Computed values

crystal	symmetry	method	remark	formation energy [eV atom⁻¹]
Ag4SiGeTe6	Cm	LDA	doubtful: it includes the strain energy of another functional's geometry	0.08
Mg2CuAl	Amm2	BLYP	doubtful: it includes the strain energy of another functional's geometry	-0.11